Simulation summary

Formula & System & Method & Remark & Result \\
\hline
hydroxylated hexagonal La$_{2}$O$_{3}$(0001) surface at a coverage of 10.0 OH nm⁻² & Al atom (in AlCl2; bonded to 2 Cl, and to 2 O of the surface) of the adsorbed product of the step O-H* + AlCl3 → O-AlCl2* + HCl, adsorbate coverage of 0.83 per nm² & r2SCAN ΔSCF on r2SCAN+rVV10 geometries & not checked against measurements; one of several forms of this termination; the surface is metastable, as it has a lower form; the product may have lower forms & initial-state part of the Al 2p3/2 shift (relative to Al bonded to 3 Cl in gaseous AlCl3) -3.64 eV \\
an intermediate of the gas-phase ligand exchange MoF5 + AlI3 → MoF4I + AlFI2 & doublet, with both the old and the new bonds & ωB97M-V//ωB97X-D3(BJ) & not checked against measurements & enthalpy at 298 K relative to the separated reactants -138.6 kJ/mol \\